Computed values

At the LAK level, SnGe (F-43m) shows a DOS near E_F (about ±0.2 eV) of 0.011 states/eV per atom.
According to GGA-PBE, sodium gallate (P6_3/mmc, no. 194) has a ρ_calc of 4.040 g/cm3, a mean nearest-neighbour (NN) spacing of 2.066 Å, a lattice parameter a of 3.068 Å, a c of 12.58 Å and a Na-site bond length averaged over the 2 nearest neighbours of 2.113 Å. Experiment gives NaGaO2 (β-NaFeO2 type, Pna21) a density of 3.91 g/cm³.